DFT results

optB88-vdW//rev-vdW-DF2 run on Al(CH3)F2(ads) → AlF2(ads) + CH3(ads) on NiAl(100) with Al termination (remark: the same calculation in rev-vdW-DF2 missed its lab check) finished: Ea from the adsorbed reactant = 0.61 eV, transition-state energy referenced to the vapour-phase reactant = -1.98 eV